MS2 gives HfTiSiGeO8 (space group I-4m2) a hole effective mass (harmonic mean over directions) of 2.250 m_0.